Computed values

Calculations on CHCHC(C)O(ads) → CCHC(C)O(ads) + H(ads) on the Mo(321) surface with r²SCAN+rVV10//rev-vdW-DF2 (remark: not checked against measurements) yield a reaction energy (each species adsorbed separately) of -0.41 eV.
With optB88-vdW//rev-vdW-DF2, we obtain for *CH₃ decomposition to *CH₂ + *H over Ru(0001) already covered by 6.9 CH₃/nm² (surface cell area 1.02 nm²) (remark: not checked against measurements) a reaction energy (each species adsorbed separately) of 0.43 eV.